First-principles data

r2SCAN+rVV10 run on La3PTe2 (Immm) finished: mean Bader basin volume (La) = 24.0 Å³, mean Bader basin volume (P) = 34.5 Å³, mean Bader basin volume (Te) = 41.6 Å³
DFT (r2SCAN) run on hexagonal Mn2Ge (P-62m) finished: mean Bader basin volume (Mn) = 12.4 Å³, mean Bader basin volume (Ge) = 17.6 Å³